crystal, symmetry, theory, remark, energy of mixing from Ca2Al2O5 and Sr2Al2O5 in the Ima2 structure [meV/atom]
strontium calcium aluminum oxide (Sr3CaAl4O10), #1, rigid-ion Morse (force field), doubtful: the cell and its end members may not have kept one structure, 3.089